Q: What does HISS give for the complex formed by a Se-for-As substitution and an As vacancy defect in zinc-blende GaAs (net spin moment: 1 μB for charge -1, 0 μB for charge -2, metastable defect configuration for charge -1) (remark: one charge is never the lowest (negative U); the same atoms are lower as another defect; it has rearranged away from the named sites; other motions may carry the capture; the carrier moves to other atoms on the way, and a lower barrier may exist; such barriers missed their lab check, and real ones can be far lower)?
A: The Marcus activation energy for hole capture by the defect in charge state -2 is 0.27 eV.

Q: What does r2SCAN give for an Ir-for-In substitution in bixbyite In2O3 (In site, CN = 6 (O), d_avg = 2.18 Å, M = 2 μB (q = +2), 1 μB (q = +1)) (remark: such barriers missed their lab check, and real ones can be far lower)?
A: The non-radiative electron-capture barrier by Marcus theory, starting from charge state +2 is 0.05 eV.

Q: What does r2SCAN give for a B-on-N antisite in c-BN (overall spin moment 0 μB when the defect charge is +4, 1 μB when it is +3) (remark: one charge is never the lowest (negative U); an unsure charge correction; such barriers missed their lab check, and real ones can be far lower)?
A: The non-radiative electron-capture barrier by Marcus theory, starting from charge state +4 is 1.73 eV, the height of the crossing point above the initial-state minimum in the configuration coordinate diagram, hole capture at q = +3 is 0.46 eV and the Marcus activation energy for hole capture by the defect in charge state +3 is 0.37 eV.

Q: What does HISS give for interstitial P in cubic GaP (net spin moment: 0 μB for charge +1, 1 μB for charge 0, metastable defect configuration for charge +1) (remark: other motions may carry the capture; such barriers missed their lab check, and real ones can be far lower)?
A: The non-radiative electron-capture barrier by Marcus theory, starting from charge state +1 is 2.33 eV.

Q: What does DD-r2SCAN give for the complex formed by a S-for-O substitution and a Ga vacancy defect in β-Ga2O3 in C2/m (with the Ga site 4-coordinated by O (⟨d⟩ = 1.84 Å) and the O site 3-coordinated by Ga (⟨d⟩ = 1.87 Å), net spin moment 1 μ_B at q = +2, 0 μ_B at q = +1, q = +1 metastable) (remark: it has rearranged away from the named sites; one charge is never the lowest (negative U); the same atoms are lower as another defect; such barriers missed their lab check, and real ones can be far lower)?
A: The non-radiative electron-capture barrier by Marcus theory, starting from charge state +2 is 0.00 eV.

Q: What does HSE06 give for interstitial N in C in Fd-3m (net spin 0 μB at charge +1 and 1 μB at charge 0) (remark: other motions may carry the capture; such barriers missed their lab check, and real ones can be far lower)?
A: The Marcus activation energy for hole capture by the defect in charge state 0 is 0.61 eV.

Task: estimate the HISS result for a Ge-for-Zn substitution in zinc-blende ZnS in F-43m (overall spin moment 1 μB when the defect charge is +1, 0 μB when it is 0) (remark: such barriers missed their lab check, and real ones can be far lower).
Answer: non-radiative electron-capture barrier by Marcus theory, starting from charge state +1 0.54 eV, height of the crossing point above the initial-state minimum in the configuration coordinate diagram, hole capture at q = 0 1.00 eV and Marcus activation energy for hole capture by the defect in charge state 0 0.58 eV

Q: What does DD-r2SCAN give for a Se-on-Zn antisite in zinc-blende ZnSe in F-43m (overall spin moment 1 μB when the defect charge is +1, 0 μB when it is 0) (remark: such barriers missed their lab check, and real ones can be far lower)?
A: The non-radiative electron-capture barrier by Marcus theory, starting from charge state +1 is 1.45 eV.

Q: What does HISS give for the complex formed by a Sc-for-Hf substitution and an O vacancy defect in m-HfO2 (O site surrounded by 3 Hf atoms averaging 2.08 Å away, m_tot(q = +1) = 0 μB, m_tot(q = 0) = 1 μB, q = 0 not in its ground-state configuration) (remark: such barriers missed their lab check, and real ones can be far lower)?
A: The non-radiative electron-capture barrier by Marcus theory, starting from charge state +1 is 0.04 eV.

Q: What does r2SCAN give for a Fe-for-Zr substitution in monoclinic ZrO2 in P2_1/c (overall spin moment 5 μB when the defect charge is -1, 4 μB when it is -2) (remark: such barriers missed their lab check, and real ones can be far lower)?
A: The non-radiative electron-capture barrier by Marcus theory, starting from charge state -1 is 0.03 eV.

Task: estimate the DD-r2SCAN result for Cr on Ti's site in anatase TiO2 in I41/amd (net spin 1 μB at charge +3 and 2 μB at charge +2) (remark: the same atoms are lower as another defect; the spin is unsure; the carrier changes its orbital on the way; such barriers missed their lab check, and real ones can be far lower).
Answer: non-radiative electron-capture barrier by Marcus theory, starting from charge state +3 1.12 eV

Q: What does HISS give for the complex formed by a Ga-for-Si substitution and a Ge vacancy defect in zinc-blende Si0.5Ge0.5 (ordered alloy, total magnetic moment 1 μB for q = 0 and 2 μB for q = -1) (remark: the same atoms are lower as another defect; the spin is unsure; the carrier changes its orbital on the way; such barriers missed their lab check, and real ones can be far lower)?
A: The non-radiative electron-capture barrier by Marcus theory, starting from charge state 0 is 0.52 eV and the Marcus activation energy for hole capture by the defect in charge state -1 is 0.20 eV.

Q: What does r2SCAN give for a Sn-for-La substitution in A-La2O3 (net spin moment: 0 μB for charge +1, 1 μB for charge 0, metastable defect configuration for charge 0) (remark: one charge is never the lowest (negative U); the carrier changes its orbital on the way; one vibration describes it poorly; the host also self-traps holes; from an extrapolated curve; such barriers missed their lab check, and real ones can be far lower)?
A: The Marcus activation energy for hole capture by the defect in charge state 0 is 0.09 eV.

Task: estimate the HSE06 result for the complex formed by a P-for-C substitution and a C vacancy defect in 4H-SiC (hexagonal and quasi-cubic C sites, net spin 1 μB at charge +2 and 0 μB at charge +1, metastable configuration at charge +2) (remark: such barriers missed their lab check, and real ones can be far lower).
Answer: non-radiative electron-capture barrier by Marcus theory, starting from charge state +2 1.05 eV, height of the crossing point above the initial-state minimum in the configuration coordinate diagram, hole capture at q = +1 0.07 eV and Marcus activation energy for hole capture by the defect in charge state +1 0.06 eV

Q: What does DD-r2SCAN give for a N-for-O substitution in zircon-type HfSiO4 (overall spin moment 1 μB when the defect charge is 0, 0 μB when it is -1) (remark: such barriers missed their lab check, and real ones can be far lower)?
A: The Marcus activation energy for hole capture by the defect in charge state -1 is 0.87 eV.

Task: estimate the DD-r2SCAN result for Au on Si's site next to Ga on Si's site in diamond cubic Si in Fd-3m (net spin 2 μB at charge 0 and 1 μB at charge -1) (remark: the spin is unsure; such barriers missed their lab check, and real ones can be far lower).
Answer: non-radiative electron-capture barrier by Marcus theory, starting from charge state 0 0.21 eV and Marcus activation energy for hole capture by the defect in charge state -1 0.50 eV

Task: estimate the HISS result for the complex formed by a S-for-O substitution and a Zr-for-Si substitution in quartz (SiO2) in P3_221 (net spin moment: 0 μB for charge +2, 1 μB for charge +1, metastable defect configuration for charge +2) (remark: it has rearranged away from the named sites; a lower electronic state was found; one vibration describes it poorly; such barriers missed their lab check, and real ones can be far lower).
Answer: non-radiative electron-capture barrier by Marcus theory, starting from charge state +2 1.48 eV, height of the crossing point above the initial-state minimum in the configuration coordinate diagram, hole capture at q = +1 0.33 eV and Marcus activation energy for hole capture by the defect in charge state +1 0.24 eV

Q: What does HSE06 give for a W interstitial in sapphire (Al2O3) (overall spin moment 2 μB when the defect charge is +2, 1 μB when it is +1) (remark: such barriers missed their lab check, and real ones can be far lower)?
A: The non-radiative electron-capture barrier by Marcus theory, starting from charge state +2 is 0.55 eV.

Task: estimate the HISS result for Mn on Al's site in wurtzite AlN in P63mc (net spin 3 μB at charge +1 and 4 μB at charge 0) (remark: such barriers missed their lab check, and real ones can be far lower).
Answer: Marcus activation energy for hole capture by the defect in charge state 0 0.11 eV

Q: What does HSE06 give for Cu on Y's site in cubic Y2O3 in Ia-3 (on the Y site with 6 O neighbours at a mean 2.28 Å, net spin 2 μB at charge 0 and 1 μB at charge -1, in a metastable form at charge -1) (remark: such barriers missed their lab check, and real ones can be far lower)?
A: The non-radiative electron-capture barrier by Marcus theory, starting from charge state 0 is 1.88 eV.

Q: What does HISS give for Os on Mg's site in MgO in Fm-3m (net spin 0 μB at charge 0 and 1 μB at charge -1) (remark: from an extrapolated curve; such barriers missed their lab check, and real ones can be far lower)?
A: The non-radiative electron-capture barrier by Marcus theory, starting from charge state 0 is 0.26 eV.

Task: estimate the HISS result for the complex formed by an Al-for-Si substitution and a N vacancy defect in beta-Si3N4 (N site, CN = 3 (Si), d_avg = 1.73 Å, M = 1 μB (q = +1), 0 μB (q = 0)) (remark: one charge is never the lowest (negative U); the carrier changes its orbital on the way; such barriers missed their lab check, and real ones can be far lower).
Answer: non-radiative electron-capture barrier by Marcus theory, starting from charge state +1 2.14 eV and Marcus activation energy for hole capture by the defect in charge state 0 0.05 eV